Simulation summary

According to HSE06, a neutral Se-site vacancy (site 2 of 3) in Cd5S2Se3 (Cm, monoclinic) (30-atom cell) has a calculated max. energy gap near E_F of 1.715 eV and a calculated gap between the highest occupied and lowest unoccupied levels of 1.715 eV.

At the WC level, a neutral native O interstitial in ScLaGe2O7 (C2, monoclinic) (33-atom cell) shows a calculated max. energy gap near E_F of 3.271 eV and a calculated gap between the highest occupied and lowest unoccupied levels of 3.271 eV.

At the HSE06 level, Pb on the In site in In2Sc3YN6 (P-3m1, trigonal) (1 in 8) shows a calculated max. energy gap near E_F of 1.685 eV and a calculated gap between the highest occupied and lowest unoccupied levels of 0.000 eV.

At the DD-r²SCANH level, Sb on the Bi site in InBiCu2Se4 (I-42m, tetragonal) (1 in 4) shows a calculated max. energy gap near E_F of 1.176 eV and a calculated gap between the highest occupied and lowest unoccupied levels of 1.176 eV.

At the HSE06 level, AgIF6 (Fm-3m, cubic) shows a calculated max. energy gap near E_F of 3.614 eV and a calculated gap between the highest occupied and lowest unoccupied levels of 3.614 eV.

According to HISS, SnCd2Pb4Te7 (Cm, monoclinic) has a calculated max. energy gap near E_F of 0.560 eV and a calculated gap between the highest occupied and lowest unoccupied levels of 0.560 eV.

According to HSE12, a neutral B-site vacancy (site 2 of 3) in Al2ScB3N6 (Cm, monoclinic) (36-atom cell) (remark: doubtful) has a calculated max. energy gap near E_F of 2.679 eV.

According to GLLB-SC, Au on the Ta site (3-fold site) in Ta4Ba5O15 (P-3m1, trigonal) (1 in 4) has a calculated max. energy gap near E_F of 2.690 eV and a calculated gap between the highest occupied and lowest unoccupied levels of 2.690 eV. Experiment gives undoped Ta4Ba5O15 (hexagonal layered perovskite, P-3m1) an optical gap of 3.97 eV (powder, 298 K, UV-vis diffuse reflectance).